Computed values

Task: estimate the r2SCAN+rVV10 result for amorphous Sb27Si19Se54 (remark: a learned potential made the glass).
Answer: optical dielectric constant 7.43 and static permittivity εs 13.5

Task: estimate the r2SCAN+rVV10 result for a-HfO2-MgO-La2O3 (molar ratio 77.9:19.5:2.6) (remark: a learned potential made the glass).
Answer: optical dielectric constant 4.18 and static permittivity εs 19.0

Task: estimate the r2SCAN+rVV10 result for amorphous Hf56Al35Si9 oxynitride with 30% N (remark: a learned potential made the glass).
Answer: optical dielectric constant 4.50 and static permittivity εs 17.2

Q: What does r2SCAN+rVV10 give for amorphous La54Y24Al22 oxynitride with 39% N (remark: a learned potential made the glass)?
A: The optical dielectric constant is 5.07 and the static permittivity εs is 24.0.

Q: What does r2SCAN+rVV10 give for a-Se67Te12Sb11Ge10 (remark: a learned potential made the glass)?
A: The optical dielectric constant is 9.07 and the static permittivity εs is 16.8.

Task: estimate the r2SCAN+rVV10 result for amorphous Al75Hf15Sr10 oxide (remark: a learned potential made the glass).
Answer: optical dielectric constant 3.03 and static permittivity εs 10.2

Q: What does r2SCAN+rVV10 give for a-La2O3-SiO2-Al2O3 (molar ratio 42.1:41.3:16.7) (remark: a learned potential made the glass)?
A: The optical dielectric constant is 3.45 and the static permittivity εs is 16.5.

Task: estimate the r2SCAN+rVV10 result for a-In2O3-Ga2O3-ZnO-SnO2 (molar ratio 41.1:14:23.3:21.7) (remark: a learned potential made the glass).
Answer: optical dielectric constant 4.29 and static permittivity εs 15.1

Q: What does r2SCAN+rVV10 give for a-In2O3-ZnO-Ga2O3-Al2O3 (molar ratio 21.9:43.8:20.3:14.1) (remark: a learned potential made the glass)?
A: The optical dielectric constant is 3.80 and the static permittivity εs is 13.0.

Task: estimate the r2SCAN+rVV10 result for a-Si0.7Sr0.3O0.42N0.85 (remark: a learned potential made the glass).
Answer: optical dielectric constant 3.52 and static permittivity εs 10.5

Q: What does r2SCAN+rVV10 give for a-ZnO-SnO2-Ga2O3 (molar ratio 59.5:32.4:8.1) (remark: a learned potential made the glass)?
A: The optical dielectric constant is 4.14 and the static permittivity εs is 14.6.

Q: What does r2SCAN+rVV10 give for a-Si0.62B0.27Ba0.11O1.3N0.3 (remark: a learned potential made the glass)?
A: The optical dielectric constant is 2.53 and the static permittivity εs is 5.87.

Task: estimate the r2SCAN+rVV10 result for a-Si0.95Zr0.05ON0.67 (remark: a learned potential made the glass; the cells have voids).
Answer: optical dielectric constant 2.98 and static permittivity εs 6.05

Q: What does r2SCAN+rVV10 give for a-Al0.41Si0.32Ba0.27O1.13N0.26 (remark: a learned potential made the glass)?
A: The optical dielectric constant is 2.99 and the static permittivity εs is 9.68.

Q: What does r2SCAN+rVV10 give for amorphous Ge23Si6Se71 (remark: a learned potential made the glass)?
A: The optical dielectric constant is 5.80 and the static permittivity εs is 8.00.

Q: What does r2SCAN+rVV10 give for a-ZrO2-Y2O3 (molar ratio 96.4:3.6) (remark: a learned potential made the glass)?
A: The optical dielectric constant is 4.74 and the static permittivity εs is 25.0.